We ran PBEsol on Cd4HgS5 (space group Imm2) (remark: without LO-TO splitting) and found that its highest zone-center phonon frequency is 292 cm-1. When Ti2Pd2GaSb (space group I-42d) is calculated with SevenNet-0 (machine-learned potential) (remark: without LO-TO splitting), the highest zone-center phonon frequency is 224 cm-1. We ran PET-MAD-S 1.6 (machine-learned potential) on YRuRhSn (space group F-43m) (remark: without LO-TO splitting) and found that its highest zone-center phonon frequency is 202 cm-1. We ran SevenNet-l3i5 (machine-learned potential) on Ti5Co (space group P6_3/mmc) (remark: without LO-TO splitting) and found that its highest zone-center phonon frequency is 258 cm-1. When ZrAg2In (space group P4mm) is calculated with PBEsol (remark: without LO-TO splitting), the highest zone-center phonon frequency is 181 cm-1. We ran PBEsol on Zr3Pt2PdZn3 (space group P-62m) (remark: without LO-TO splitting) and found that its highest zone-center phonon frequency is 211 cm-1. When CdCoOS (space group P4/nmm) is calculated with PBEsol (remark: without LO-TO splitting), the highest zone-center phonon frequency is 539 cm-1. When YScCu2 (space group P4/mmm) is calculated with PBEsol (remark: without LO-TO splitting), the highest zone-center phonon frequency is 217 cm-1. We ran PET-OMat-S (machine-learned potential) on Co2Pt2Cu3 (space group C2/m) (remark: without LO-TO splitting) and found that its highest zone-center phonon frequency is 244 cm-1. We ran MACE-MPA-0 (machine-learned potential) on RuNiSi (space group Pnma) (remark: without LO-TO splitting) and found that its highest zone-center phonon frequency is 347 cm-1. When La5InSe4 (space group I4/m) is calculated with PBEsol (remark: without LO-TO splitting), the highest zone-center phonon frequency is 175 cm-1. We ran PBEsol on SrTiSn3 (space group P63/mmc) (remark: without LO-TO splitting) and found that its highest zone-center phonon frequency is 252 cm-1.